First-principles data

1. Ag$_{2}$Lu [I4/mmm], r²SCAN geometry: LAK resistivity–mean free path product for transport along a, constant-λ approximation 16.2 ×10⁻¹⁶ Ω m², (ρ₀λ)_c, constant mean free path 15.9 ×10⁻¹⁶ Ω m², resistivity scaling figure of merit ρλ (constant-λ approximation, from orientation-averaged σ) 16.1 ×10⁻¹⁶ Ω m²
2. clean (-111)-oriented monoclinic ZrO$_{2}$ surface, surface Zr atom (bonded to 6 O, and to Br of the adsorbate; 1.3 Å below the adsorbate-free surface's top heavy atom) beside reacted HBr (split into Br (on Zr) and H (on O)), adsorbate coverage of 0.75 per nm²: r2SCAN ΔSCF on r2SCAN+rVV10 geometries (remark: its lab check passed, but had no case like this; other products may be lower; less sure for a transition metal in a compound) Zr 3d5/2 relative binding energy (substrate line set to zero) 0.02 eV, Zr 3d5/2 initial-state shift vs. the substrate line 0.04 eV, Zr 3d5/2 final-state shift vs. the substrate line -0.02 eV